W2CuAl4Si in P-4m2, #115; r2SCAN; total magnetic moment per atom 0.0 μ_B/atom
SiC in Pbca, #61; r2SCAN; formation energy from the elements -0.3 eV per atom; vs experiment: SiC (β, F-43m): formation enthalpy = -66.88 kJ/mol (298 K)